Calculated properties

Q: What does HSE06-D3(BJ)//r²SCAN+rVV10 give for the reaction Mo(cht)(CO)3 → Mo(cht)(CO)2* + CO (Mo(cht)(CO)3 = tricarbonyl(cycloheptatriene)molybdenum) at a full inhibitor layer of ethanol (bound by EtOH + OH* → C2H5O* + H2O; 5.4 per nm²) on amorphous Al2O3 film surface with an areal OH density of 7.2/nm² (in-plane cell area 1.11 nm²) (remark: not checked against measurements; from a constrained structure, not a true saddle; one patch of a glass that a learned potential made; the slab has a lower form)?
A: The transition-state energy (relative to the separated reactants) is 4.72 eV, the activation barrier (from the adsorbed state) is 5.38 eV and the shift of the transition-state energy by the inhibitor (inhibited less uninhibited surface, each at its best site) is 4.45 eV.

Task: estimate the HSE06 ΔSCF result for an O atom (bonded to 2 Si at 1.63 to 1.67 Å with an angle of 135°; 2.4 Å from the defect's centre; 0.4 Å into the Si from the interface) at an O vacancy (charge 0; 1.4 Å into the amorphous SiO2 from the interface) in a stack of SiO2 on Si(001) (remark: atoms' shifts narrowly missed their lab check; one small model of the interface).
Answer: core-level O 1s binding-energy shift (relative to the same atom without the defect) 0.09 eV

Q: What does r²SCAN+rVV10 give for P21/c ZrO2 with 37.5% of the cations replaced by Sn (cell and ions relaxed to zero stress, single Zr20Sn12O64 SQS cell) (remark: the monoclinic phase is strongly distorted)?
A: The mean Bader charge of Sn is 2.60 e, the mean Bader charge of Zr is 2.69 e and the mean Bader charge of O is -1.33 e.

Q: What does r²SCAN+rVV10//rev-vdW-DF2 give for cyclo[C(C)CCHCHCH]* → CCHCHCHCC* on Ir(111) (remark: the same calculation in rev-vdW-DF2 missed its lab check)?
A: The activation barrier from the adsorbed reactant is 1.03 eV.